Task: estimate the r²SCAN result for a (103)-oriented surface of SmNi2As2 (No. 139) (without spin polarization).
Answer: work function φ 4.00 eV

Task: estimate the r2SCAN+rVV10 result for LuCdAsSe (No. 186).
Answer: heat of formation -1.19 eV per atom